HSE06 gives the (110) surface of AuSn5P4 (space group I4/mmm) (11.1 Å film) (remark: doubtful: it includes the strain energy of another functional's geometry) a γ_surf of 0.4 J/m².

PBEsol predicts that neutral Ga on the Al site (next to 4 As) in Al2Ga5As6Sb (space group Cm) (42-atom cell, from the pure elements) (remark: doubtful: it relaxed to a cell whose proportions differ from the given one's by over 8%) has a defect formation enthalpy ΔHf of 0.2 eV.

HSE03 gives ordered Cd0.25Hg0.75Te (space group R3m) a theoretical ε(lowest unoccupied) − ε(highest occupied) of 0.000 eV.

r2SCAN predicts that the (0001) ordered W0.6Mo0.4 surface (space group R-3m) (9.1 Å film) has a γ_surf of 3.7 J/m².

PBEsol gives the (11-20) NiCo surface (space group P-6m2) (6.1 Å film) a density of states within about 0.2 eV of the Fermi energy of 1.375 states/eV per atom, a spin polarization P close to the Fermi level of -78.97 % and a maximum local spin moment of 1.951 μ_B.

PBEsol+DMFT gives a neutral Nb vacancy defect (site 2 of 2) in Nb3Ca2O8 (space group C2/m) (26-atom cell) a largest lasting magnetic moment of any d shell in the paramagnetic regime of 0.243 μ_B and a largest equal-time local magnetic moment of any d shell of 1.409 μ_B.

r2SCAN gives the (001) CsI2Br surface (space group Pnma) (4.8 Å film) an E_vac − E_CBM of 3.8 eV.

r2SCAN gives a Ge-on-Al substitution in AlNiHf4 (space group I422) (1 in 4) a density of states within about 0.4 eV of the Fermi energy of 1.037 states/eV per atom.

HSE12 predicts that the (010) Al5Co6Ti surface (space group Cmmm) (6.0 Å film) has a density of states within about 0.2 eV of the Fermi energy of 0.276 states/eV per atom.

PBEsol gives ScAsO3 (space group R3m) a bulk modulus K of 90 GPa.

r²SCAN+D3(BJ) predicts that Mo6V (space group R-3m) has a density of states within about 0.4 eV of the Fermi energy of 0.515 states/eV per atom.

HSE03 predicts that a neutral Pt vacancy defect (next to 4 Ag and 8 Pt) in SnAgPt6 (space group P4/mmm) (32-atom cell) has a density of states within about 0.4 eV of the Fermi energy of 0.683 states/eV per atom.

r2SCAN predicts that AgPdPt2Mg4 (space group R-3m) has a cell volume per atom of 16 Å³/atom.

HSE06 predicts that an Ag-on-Ir substitution in AlGaIr2Ca2 (space group C2/c) (1 in 8) (remark: doubtful) has a ΔE_sub of 1.1 eV.

MACE-MPA-0 (machine-learned potential) gives RuMo5Nb6 (space group Immm) a wavenumber of the lowest-lying optical phonon at the Brillouin zone centre (negative if imaginary) of 132.1 cm^-1.

HISS gives the (100) Ga2V3 surface (space group P4/mbm) (9.8 Å film) a density of states within about 0.2 eV of the Fermi energy of 0.499 states/eV per atom.